First-principles data

Calculations on Ir(211) (stepped surface) with P on one top-plane Ir site with r²SCAN+rVV10 on rescaled rev-vdW-DF2 geometries (remark: the same calculation in rev-vdW-DF2 missed its lab check on pure metals) yield a substitution energy E<sub>sub</sub> with PH<sub>3</sub> gas minus 3/2 H<sub>2</sub> as the P reservoir and solid Ir as the Ir reservoir of -1.98 eV and a segregation energy relative to the equivalent site 4.6 Å below the surface (negative if this site is favored) of -3.29 eV.